Computed values

TASK predicts that an ordered In0.5Al0.5P0.5Sb0.5(001) slab (No. 11) (t_film = 9.7 Å) has a calculated band gap of 0.00 eV.